compound; space group; case; theory; remark; result
monoclinic cesium aluminum oxide Cs₃AlO₃; C2/m; -; r2SCAN; -; formation enthalpy -2.08 eV per atom
Ga2SbAsSe2; Pbam; -; r2SCAN; -; formation enthalpy -0.48 eV per atom
orthorhombic Cs1 F1 Rb2 Se1; Pna2₁; -; r2SCAN; -; formation enthalpy -1.91 eV per atom
trigonal Ca1 Cs1 Ge1 Te3; P3̄1m; -; r2SCAN+rVV10; -; "shear modulus of elasticity 11 GPa; modulus of elasticity in tension 29 GPa"
Ca4NiCo3Si8O24; P1; -; r2SCAN+U; -; bulk elastic modulus 120 GPa
triclinic Au2 S3 Si1; P1̄; -; r2SCAN+rVV10; -; bulk elastic modulus 17 GPa
orthorhombic In1 Sb1 Te3; Pnma; -; r2SCAN+rVV10; -; bulk elastic modulus 23 GPa
cubic scandium thorium oxide Sc₂Th₂O₇; Fd3̄m; -; r2SCAN; -; "shear modulus of elasticity 94 GPa; modulus of elasticity in tension 242 GPa"
tetragonal thorium monotelluride(107) slab; I4₁md; -; r2SCAN+rVV10; -; surface energy per unit area 1.12 J m⁻²
monoclinic Cu21 S40 Se4 W11; C2; -; r2SCAN; -; "signed distance to the hull of all other phases (positive above) 27 meV atom⁻¹; DOS(EF) 0.17 per eV per atom"
orthorhombic Cl1 Ga1 Te1; Pnnm; Zn incorporated on the Ga sublattice (Zn_Ga); r2SCAN+rVV10, against HSE06's band edges; -; "acceptor charge transition level referenced to the VBM 0.76 eV; deepest defect level measured from the nearest band edge 0.76 eV; classical carrier capture barrier ΔEb 0.51 eV"
BaAc5Sb2Te4; P4/mmm; -; r2SCAN+rVV10; -; "shear modulus of elasticity 27 GPa; modulus of elasticity in tension 68 GPa"
monoclinic gallium tin fluoride GaSnF₇(100) slab; P2₁; -; r2SCAN+rVV10; -; "depth of the valence band maximum below the vacuum level in semilocal DFT 11.81 eV; semi-local DFT electron affinity (EA) 7.73 eV"
orthorhombic hafnium zirconium carbide HfZr₂C₃; Immm; -; r2SCAN; -; average volume per atom 12.9 Å^3/atom
tetragonal neodymium nickel antimonide NdNiSb₂; P4/nmm; -; r2SCAN; 4f moments left out; net spin moment 0.00 Bohr magnetons per atom
cubic sodium aluminum germanide Na₄Al₃Ge₂₀; Pm3̄n; face: (1 0 0); r2SCAN+rVV10; with most of the surface rearranged; "average surface energy γ_avg of the Wulff particle 0.84 J m⁻²; ECS flatness 1; equilibrium crystal shape (ECS) elongation 1; equilibrium crystal shape (ECS) sphericity Ψ 0.97; nanoparticle formation energy (size 5 nm) 0.065 eV per atom; area fraction of {100} facets in the Wulff shape 0.0 %"
orthorhombic cesium tin fluoride Cs₃SnF₅; Ibam; -; r2SCAN; -; formation enthalpy -2.76 eV per atom
Ga2Mo3O12; R-3c; -; r2SCAN+U; -; formation enthalpy -1.98 eV per atom
cubic intermetallic WMn₂Zn; Fm3̄m; -; PBEsol; -; "shear modulus of elasticity 100 GPa; modulus of elasticity in tension 265 GPa"
RhSe2; Pnma; interstitial H; r2SCAN, against HSE06's band edges; -; E_f(H_i⁺, EF = E_VBM) 0.87 eV
CdBe3Se4; P21; -; r2SCAN+rVV10; -; "shear modulus of elasticity 40 GPa; modulus of elasticity in tension 101 GPa"
KNa11Rh6F36; P321; -; HSE06; the magnetic order is undecided; net spin moment 0.00 Bohr magnetons per atom
cubic Ge1 Mg4 S2(310) slab; Fd3̄m; -; r2SCAN; -; ionisation energy 4.45 eV
OsRh31Ge16; Pm; -; r2SCAN; -; formation enthalpy -0.40 eV per atom